a-InGaO (In:Ga = 1:2), O atom (bonded to 2 In and 2 Ga; 3.86 Å from the defect) at an O vacancy (charge +2; the missing O was bonded to 1 In and 2 Ga; nearest metals Ga at 1.7 Å, Ga at 2.0 Å, In at 2.5 Å, Ga at 3.0 Å and Ga at 3.0 Å) by LAK on r2SCAN geometries (remark: such values missed their lab check; a learned potential made the glass; the sign means little, as η is near 1) => quadrupole coupling C_Q of ¹⁷O 3.27 MHz
rhodium silicide [Pnma, No. 62], unsupported (010) film with a thickness of 0.46 nm, made, 3-atomic-layer-thick film by RPBE on rescaled r2SCAN geometries (remark: this method missed its lab check on elements' work functions) => work function 4.72 eV
(101) surface of α-cristobalite SiO₂ with 4.9 Q³ silanols per nm², reaction Ga-O-H* + LaCp3 → Ga-O-La(C5H5)2* + CpH (next cycle's ligand exchange; following O-H* + GaMe3 → O-GaMe2* + CH4 and then O-GaMe2* + H2O → O-GaMe(OH)* + CH4 and then O-GaMe(OH)* + H2O → O-Ga(OH)2* + CH4; the grafted Ga is bonded to one O and one OH of the surface), periodic cell with a 1.63 nm² cross section by r2SCAN+rVV10 (remark: the reference surface relaxed to a lower form; the starting fragment isn't quite the equation's) => H-C distance at the transition state (a bond that the reaction forms) 1.38 Å, La-O distance at the transition state (a bond that the reaction forms) 2.54 Å, O-H distance at the transition state (a bond that the reaction breaks) 1.27 Å, La-C distance at the transition state (a bond that the reaction breaks, shortest of 5) 2.94 Å, La-C distance at the transition state (a bond that the reaction breaks, longest of 5) 3.18 Å, lower bound on the transition state's imaginary frequency 1038 cm-1
Ga₇AlAs₈ [F4̄3m, No. 216], As-site N (N(As)), ordered alloy, 16e Wyckoff site, mixed Al1Ga3 coordination shell, average bond length 2.45 Å by r2SCAN with HSE06 band edges => only stable charge 0.00 e